DFT results

- AsBi3P2 (Cm): HSE06+D3(BJ) (remark: doubtful: the cell and its end members may not have kept one structure) energy of mixing from AsP5 and AsBi5 in the Cm structure 56.61 meV/atom